## excess Sn atom in non-crystalline TaB2, relaxed from the largest voids, mean over sites
RPBE on r2SCAN geometries results
remark: not checked against measurements; a learned potential made the glass
E_sol (ref. bulk Sn): 3.75 eV